First-principles data

crystal  space group  case  method  remark  result
Ga6AlN3As4  R3m  -  r²SCAN  -  mean density of states in a window of roughly ±0.4 eV centred on EF 0.074 states/eV per atom
Mg5TaO6  C2/m  -  r²SCAN  doubtful: a missing or small moment may come from starting with too little spin, or none  mean density of states in a window of roughly ±0.4 eV centred on EF 0.412 states/eV per atom; Hill shear modulus 89.89 GPa; Young's modulus E in the Hill approximation 227.0 GPa
TiCoSi  Pnma  under biaxial strain of -0.8% in the (001) plane  MGGAC  -  mean density of states in a window of roughly ±0.4 eV centred on EF 0.698 states/eV per atom
Ag3BiSe4  Pc  -  PBEsol  -  mean density of states in a window of roughly ±0.4 eV centred on EF 0.577 states/eV per atom
CrZn  Pm-3m  -  r²SCAN  -  mean density of states in a window of roughly ±0.4 eV centred on EF 0.560 states/eV per atom; max. atomic spin moment ms 3.739 Bohr magnetons
Al3SbAs2  P-3m1  P3m1 site ordering, fraction of unlike pairs = 33%  TPSS  -  mean density of states in a window of roughly ±0.4 eV centred on EF 0.313 states/eV per atom
Sc8HfP6  R-3  under 1.5 GPa  PBEsol  -  mean density of states in a window of roughly ±0.4 eV centred on EF 0.467 states/eV per atom; Hill shear modulus 45.87 GPa; Young's modulus E in the Hill approximation 115.4 GPa; C11 153.3 GPa; C12 61.41 GPa; C13 60.16 GPa
MgCd5Se6  P-62m  constrained to the Ca5MgSe6 lattice  PBEsol  -  mean density of states in a window of roughly ±0.4 eV centred on EF 0.202 states/eV per atom
Hf3PtS4Te4  P2/m  under biaxial strain of +1% in the (100) plane  LDA  -  mean density of states in a window of roughly ±0.4 eV centred on EF 0.291 states/eV per atom
Re3TiS4Te4  R3m  -  PBEsol  -  mean density of states in a window of roughly ±0.4 eV centred on EF 0.494 states/eV per atom
PtGeF4  Pmn21  on the lattice of NiGeF4  PBEsol  -  mean density of states in a window of roughly ±0.4 eV centred on EF 0.451 states/eV per atom
WAs  Cmcm  +3% biaxial strain in the (001) plane, other dimensions held  SCAN  -  mean density of states in a window of roughly ±0.4 eV centred on EF 0.545 states/eV per atom